Computed values

At the r2SCAN+rVV10 with HSE06 band edges level, the S(Ge) defect in monoclinic GeSb4S7 (space group P21/m, No. 11) (in the growth that favours it most) (remark: further charges may be stable) shows a defect formation energy ΔHD,q (q = +2, EF = EV) of 1.07 eV, a defect formation energy ΔHD,q (q = +1, EF = EV) of 1.69 eV and a defect formation energy ΔHD,q (q = 0, EF = EV) of 1.58 eV.
At the r2SCAN with HSE06 band edges level, the Al(Ga) defect in triclinic AlGa7O12 (space group P-1, No. 2) (site 2i at 0.09 0.09 0.7, in the growth that favours it most) shows a defect formation energy ΔHD,q (q = 0, EF = EV) of 0.00 eV.
At the r2SCAN with HSE06 band edges level, the Vac(F) defect in orthorhombic Mg5B3O9F (space group Pnma, No. 62) (in the growth that favours it most) shows a defect formation energy ΔHD,q (q = +1, EF = EV) of -2.71 eV, a defect formation energy ΔHD,q (q = 0, EF = EV) of 1.88 eV and a defect formation energy ΔHD,q (q = -1, EF = EV) of 7.46 eV.
According to r2SCAN with HSE06 band edges, the Vac(O) defect in trigonal CsK2HoP2O8 (space group P-3m1, No. 164) (site 2d at 1/3 2/3 0.92, in the growth that favours it most) (remark: further charges may be stable) has a defect formation energy ΔHD,q (q = +2, EF = EV) of -3.33 eV, a defect formation energy ΔHD,q (q = +1, EF = EV) of -1.87 eV and a defect formation energy ΔHD,q (q = 0, EF = EV) of 0.65 eV.
At the r2SCAN with HSE06 band edges level, the La(Hg) defect in tetragonal ZnHgS2 (space group P-4m2, No. 115) (in the growth that favours it most) shows a defect formation energy ΔHD,q (q = +1, EF = EV) of 0.39 eV and a defect formation energy ΔHD,q (q = 0, EF = EV) of 1.92 eV.
According to r2SCAN with HSE06 band edges, Ni on Cu's site in Cu2AlBS4 (space group I-4) (site 2c at 0 0.5 0.25, in the growth that favours it most) has a defect formation energy ΔHD,q (q = +1, EF = EV) of -0.24 eV, a defect formation energy ΔHD,q (q = 0, EF = EV) of 0.45 eV and a defect formation energy ΔHD,q (q = -1, EF = EV) of 2.63 eV.
According to r2SCAN with HSE06 band edges, Al vacancy in Y4Al2O9 (space group P21/c) (site 4e at 0.09 0.68 0.38, in the growth that favours it most) has a defect formation energy ΔHD,q (q = +3, EF = EV) of 0.96 eV, a defect formation energy ΔHD,q (q = +2, EF = EV) of 1.53 eV, a defect formation energy ΔHD,q (q = +1, EF = EV) of 2.84 eV, a defect formation energy ΔHD,q (q = 0, EF = EV) of 4.55 eV, a defect formation energy ΔHD,q (q = -1, EF = EV) of 6.80 eV and a defect formation energy ΔHD,q (q = -2, EF = EV) of 9.31 eV.
According to r2SCAN with HSE06 band edges, the Al(Ge) defect in hexagonal CuY3GeS7 (space group P63, No. 173) (in the growth that favours it most) (remark: further charges may be stable) has a defect formation energy ΔHD,q (q = 0, EF = EV) of 0.89 eV and a defect formation energy ΔHD,q (q = -1, EF = EV) of 1.25 eV.